{"formula": "NbMoFe4", "sg": "F-43m", "xc": "r2SCAN", "ΔHf [eV per atom]": 0.04}
{"formula": "Fr3MgH5", "sg": "I4/mcm", "xc": "r²SCAN+rVV10", "ΔHf [eV per atom]": -0.30}